Fm-3m MgO(100) on I-42d SiO2(001) by r2SCAN+rVV10 with HSE06 band edges => valence band lineup (MgO measured from SiO$_{2}$) 1.55 eV, conduction band lineup (MgO measured from SiO$_{2}$) 0.419 eV
P63/mmc BN(0001) on P-3m1 CaMg2Sb2(10-11) by r2SCAN+rVV10 with HSE06 band edges => valence band lineup (BN measured from CaMg$_{2}$Sb$_{2}$) -3.65 eV, conduction band lineup (BN measured from CaMg$_{2}$Sb$_{2}$) 0.691 eV
I$\bar{4}$2d CdGeAs$_{2}$ (110)/Pnma GeS (100) interface by r2SCAN+rVV10 with HSE06 band edges => valence band lineup (CdGeAs$_{2}$ measured from GeS) 0.0548 eV, conduction band lineup (CdGeAs$_{2}$ measured from GeS) -1.18 eV
Pm$\bar{3}$m SrZrO$_{3}$ (100)/Pm$\bar{3}$m BaSnO$_{3}$ (100) interface by r2SCAN+rVV10 with HSE06 band edges => valence band lineup (SrZrO$_{3}$ measured from BaSnO$_{3}$) 0.529 eV, conduction band lineup (SrZrO$_{3}$ measured from BaSnO$_{3}$) 2.79 eV
Fd$\bar{3}$m Bi$_{2}$Sn$_{2}$O$_{7}$ (110)/P$\bar{4}$m2 Si$_{3}$Ge (112) [diamond structure (110)] interface by r2SCAN+rVV10 with HSE06 band edges => valence band lineup (Bi$_{2}$Sn$_{2}$O$_{7}$ measured from Si$_{3}$Ge) -2.43 eV, conduction band lineup (Bi$_{2}$Sn$_{2}$O$_{7}$ measured from Si$_{3}$Ge) 0.254 eV
I$\bar{4}$2d CdSnP$_{2}$ (110)/Pm$\bar{3}$m BaZrO$_{3}$ (110) interface by r2SCAN+rVV10 with HSE06 band edges => valence band lineup (CdSnP$_{2}$ measured from BaZrO$_{3}$) 2.55 eV, conduction band lineup (CdSnP$_{2}$ measured from BaZrO$_{3}$) -0.934 eV
Fm$\bar{3}$m MgO (100)/F$\bar{4}$3m GaN (100) interface by r2SCAN+rVV10 with HSE06 band edges => valence band lineup (MgO measured from GaN) -1.91 eV, conduction band lineup (MgO measured from GaN) 1.78 eV [lab value: the interface of GaN with MgO: valence band offset 1.2 eV (GaN's edge is the higher, MBE film, XPS), conduction band offset 3.2 eV (MgO's edge is the higher, MBE film, XPS)]
F$\bar{4}$3m LiZnP (110)/P4/nmm Bi$_{2}$OS$_{2}$ (001) interface by r2SCAN+rVV10 with HSE06 band edges => valence band lineup (LiZnP measured from Bi$_{2}$OS$_{2}$) 0.864 eV, conduction band lineup (LiZnP measured from Bi$_{2}$OS$_{2}$) 1.78 eV
Pnma NdRhO3(001) on F-43m CdTe(110) by r2SCAN+rVV10 with HSE06 band edges (remark: 4f levels left out) => valence band lineup (NdRhO$_{3}$ measured from CdTe) -0.399 eV, conduction band lineup (NdRhO$_{3}$ measured from CdTe) 0.572 eV
P4/nmm PbBrF (001)/F$\bar{4}$3m GaAs (110) interface by r2SCAN+rVV10 with HSE06 band edges => valence band lineup (PbBrF measured from GaAs) -2.46 eV, conduction band lineup (PbBrF measured from GaAs) -0.505 eV
Fd$\bar{3}$m Si (110)/Pnma YFeO$_{3}$ (100) interface by r2SCAN+rVV10 with HSE06 band edges => valence band lineup (Si measured from YFeO$_{3}$) 2.35 eV, conduction band lineup (Si measured from YFeO$_{3}$) -0.162 eV
F$\bar{4}$3m HoNiSb (100)/P4mm BaTiO$_{3}$ (100) interface by r2SCAN+rVV10 with HSE06 band edges (remark: 4f levels left out) => valence band lineup (HoNiSb measured from BaTiO$_{3}$) 3.25 eV, conduction band lineup (HoNiSb measured from BaTiO$_{3}$) 0.376 eV
I4$_{1}$/a CaWO$_{4}$ (001)/Pm$\bar{3}$m SrMnO$_{3}$ (100) interface by r2SCAN+rVV10 with HSE06 band edges => valence band lineup (CaWO$_{4}$ measured from SrMnO$_{3}$) -1.56 eV, conduction band lineup (CaWO$_{4}$ measured from SrMnO$_{3}$) 2.07 eV
P6$_{3}$/mmc MoTe$_{2}$ (0001)/F$\bar{4}$3m BeSe (110) interface, lattice match 2 by r2SCAN+rVV10 with HSE06 band edges => valence band lineup (MoTe$_{2}$ measured from BeSe) 1.24 eV, conduction band lineup (MoTe$_{2}$ measured from BeSe) -0.883 eV
F$\bar{4}$3m AlAs (110)/I4/m Ba$_{2}$CaWO$_{6}$ (112) interface, lattice match 3 by r2SCAN+rVV10 with HSE06 band edges => valence band lineup (AlAs measured from Ba$_{2}$CaWO$_{6}$) 3.22 eV, conduction band lineup (AlAs measured from Ba$_{2}$CaWO$_{6}$) 0.956 eV
Pm$\bar{3}$m Rb$_{3}$AuO (110)/Fd$\bar{3}$m Gd$_{2}$Sn$_{2}$O$_{7}$ (110) interface by r2SCAN+rVV10 with HSE06 band edges (remark: 4f levels left out) => valence band lineup (Rb$_{3}$AuO measured from Gd$_{2}$Sn$_{2}$O$_{7}$) 3.02 eV, conduction band lineup (Rb$_{3}$AuO measured from Gd$_{2}$Sn$_{2}$O$_{7}$) -0.566 eV